Computed values

Calculations on NaLiY2Se4 [Cm] with r2SCAN meta-GGA yield a mass per unit volume of 4.482 g/cc, an average nearest-neighbor distance ⟨d_NN⟩ of 2.801 Å, a length of lattice vector a of 13.53 Å, a lattice parameter b of 4.106 Å, a c of 7.113 Å and a conventional-cell β of 101.0 deg.